Calculations on rhombohedral Y3Ag3SnSe8 (space group R-3m) with r2SCAN+rVV10 yield an interband ε2 at 3 eV of 5.9 and an interband ε2 at 5 eV of 13.